Simulation summary

We ran r2SCAN meta-GGA on La2Hf2SiO9 [C2/m] (on the lattice of La2Ti2SiO9) and found that its calculated minimum direct band gap is 4.530 eV. We ran r2SCAN meta-GGA on AlCuTi2 [P2_1/m] (ε_[100] = -1.2%, uniaxial) and found that its calculated bandgap energy is 0.00 eV. When C2N2Se [Pbca] (at the lattice parameters of C2N2S) is calculated with HSE06+D3(BJ), the calculated minimum direct band gap is 4.506 eV and the hole effective mass (harmonic mean over directions) is 1.682 m_e. We ran TASK on TlGaF6 [R-3] (+1.5% biaxial strain in the (0001) plane) (remark: doubtful) and found that its hole effective mass (harmonic mean over directions) is 2.544 m_e. When NiPtAg4Cu10 [Pm] (-1.5% uniaxial strain along [001]) is calculated with SevenNet-l3i5 (machine-learned potential), the atomic volume is 13.7 Å^3/atom. Measurements on Pt2U (phase not stated) find a band gap of 0 eV (a metal, no gap). We ran HSE06 hybrid DFT on Pt2U [Cmcm] and found that its calculated bandgap energy is 0.00 eV. We ran r2SCAN+SOC on Sr2Cu2O5 [Pbam] (-1.2% uniaxial strain along [100]) and found that its average DOS within approximately ±0.4 eV of the Fermi level is 0.473 states/eV per atom. When LiZrCoSi [P-43m] is calculated with HSE06 hybrid DFT, the largest local spin magnetic moment μ_spin is 1.593 μ_B. When AlAuSr [Pnma] is calculated with r2SCAN meta-GGA, the average DOS within approximately ±0.4 eV of the Fermi level is 0.435 states/eV per atom. We ran PET-OMAD-S (machine-learned potential) on Pb3GeS3Se [R3m] and found that its atomic volume is 24.5 Å^3/atom. When Pb7S5Se2 [C2/m] ((001) plane strained biaxially by +1.5%) is calculated with GGA-PBEsol, the atomic volume is 26.9 Å^3/atom. We ran rVV10 on C14H4Cl6N4 [P-1] and found that its modulus of rigidity (Hill average) is 7.88 GPa, its E_Hill is 20.46 GPa and its Poisson's ratio (Hill) is 0.298. When ordered K2LiAl0.5Ga0.5P2 [I222] (pressure: 4 GPa) is calculated with r2SCAN meta-GGA, the atomic volume is 20.9 Å^3/atom. When ordered Ba1.5Ca0.5HfSe4 [P-3m1] is calculated with TPSS, the electron band mass is 0.43 m_e. We ran HSE06 hybrid DFT on Zr2ScAs [Cmcm] (remark: without LO-TO splitting) and found that its top zone-centre optical mode is 248 cm^-1. We ran r2SCAN+SOC on Pd3Cr [I4/mmm] (pressure: 10 GPa) and found that its net magnetic moment μ is 0.82 Bohr magnetons per atom.